Computed values

At the ωB97X-D3(BJ) level, the gas-phase insertion GaF3 + SiF2 → Ga(SiF3)F2 shows a Ga–F distance in the product (broken bond) of 3.28 Å, a residual Ga···F Mayer bond order in the product after cleavage of that bond of 0.00, a new Ga–Si bond length in the product of 2.37 Å, a BO_Mayer(Ga–Si) of the new bond in the product of 0.91, a new Si–F bond length in the product of 1.58 Å and a BO_Mayer(Si–F) of the new bond in the product of 1.18.

At the ωB97X-D3(BJ) level, gaseous GaF(OH) (name: fluoro(hydroxo)gallium) shows a distance between the gallium and fluorine atoms of 1.763 Å, a distance between the gallium and oxygen atoms of 1.796 Å and a θ(F–Ga–O) of 115 degrees.

According to PBE0-D3(BJ), gaseous GaF3(PH3) has a d_Ga-F (central atom-ligand bond) of 1.746 Å, a d_Ga-P (central atom-ligand bond) of 2.476 Å, an IAO net atomic charge on the central gallium atom of 1.36 e and a net Bader charge on the Ga center of 1.98 e.

According to ωB97X-D3(BJ), the transition state of the gas-phase silylation GaF3 + SiH2Cl2 → Ga(SiHCl2)F2 + HF (singlet path) has a Ga···F separation in the bond undergoing cleavage of 1.92 Å, a Mayer bond order (MBO) of the Ga–F bond being broken of 0.57, a H···Si separation in the bond undergoing cleavage of 1.87 Å, a Mayer bond order (MBO) of the H–Si bond being broken of 0.39, an incipient Ga–Si bond distance of 2.62 Å and a Mayer bond index for the forming Ga-Si bond of 0.49.

According to ωB97X-D3(BJ), the reactant complex of the gas-phase ligand exchange GaF3 + SiH3N(CH3)2 → Ga(N(CH3)2)F2 + SiH3F (singlet) has a Ga–F separation for the bond that undergoes scission in the reaction of 1.77 Å, a Mayer bond order of the reaction's scissile Ga–F bond of 0.92, a Si–N separation for the bond that undergoes scission in the reaction of 1.80 Å, a Mayer bond order of the reaction's scissile Si–N bond of 0.89, a d(Ga–N) for the bond formed by the reaction of 2.03 Å and a MBO(Ga–N) for the bond formed during the reaction of 0.55.

At the ωB97X-D3(BJ) level, gaseous GaF2(OH) (name: difluoro(hydroxo)gallium) shows a Ga–F distance (center to ligand) of 1.733 Å, a distance between the gallium and oxygen atoms of 1.759 Å, a F–Ga–F interatomic angle of 117 degrees, a minimum F-Ga-O angle of 121 degrees and a maximum bond angle θ(F-Ga-O) of 122 degrees.

At the ωB97X-D3(BJ) level, the reactant complex of the gas-phase abstraction GaF3 + H → GaF2 + HF (doublet) shows a Ga–F separation for the bond that undergoes scission in the reaction of 1.73 Å, a Mayer bond order of the reaction's scissile Ga–F bond of 1.05, a d(H–F) for the bond formed by the reaction of 2.86 Å and a MBO(H–F) for the bond formed during the reaction of 0.00.

At the ωB97X-D3(BJ) level, the vapor-phase ligand metathesis of GaF$_3$ with Al(CH$_3$)$_3$ giving Ga(CH$_3$)F$_2$ and Al(CH$_3$)$_2$F shows a reacting Ga-F bond length in reactant 1 of 1.73 Å, a Mayer's bond order for the reacting gallium-fluorine bond in the first-listed reactant of 1.06, an atomic charge of Ga in the first reactant from Hirshfeld population analysis of 0.83 e, a d(Al–C) of the reacting bond in the second reactant of 1.96 Å, a MBO(Al–C) for the reacting bond in the second reactant of 1.05 and a Hirshfeld partial charge on the Al atom of the second reactant of 0.59 e.

According to PBE0-D3(BJ), gaseous GaF has a d_Ga-F (central atom-ligand bond) of 1.783 Å, an IAO net atomic charge on the central gallium atom of 0.59 e and a net Bader charge on the Ga center of 0.77 e.

At the ωB97X-D3(BJ) level, gaseous GaFI2⁺ (doublet, cation of: fluorodiiodogallium) shows a distance between the gallium and fluorine atoms of 1.701 Å, a Ga–I distance (center to ligand) of 2.460 Å, a θ(F–Ga–I) of 138 degrees and an I–Ga–I interatomic angle of 85 degrees.

According to ωB97X-D3(BJ), gaseous GaFCl⁺ (singlet, cation of: chlorofluorogallium) has a distance between the gallium and fluorine atoms of 1.671 Å, a distance between the gallium and chlorine atoms of 2.011 Å and a θ(Cl–Ga–F) of 180 degrees.

At the ωB97X-D3(BJ) level, the gas-phase conversion of GaF$_3$ to Ga(SiHCl$_2$)F$_2$ via silylation by SiH$_2$Cl$_2$ with release of HF shows a reacting Ga-F bond length in reactant 1 of 1.73 Å, a Mayer's bond order for the reacting gallium-fluorine bond in the first-listed reactant of 1.06, an atomic charge of Ga in the first reactant from Hirshfeld population analysis of 0.83 e, a d(H–Si) of the reacting bond in the second reactant of 1.47 Å and a MBO(H–Si) for the reacting bond in the second reactant of 0.94.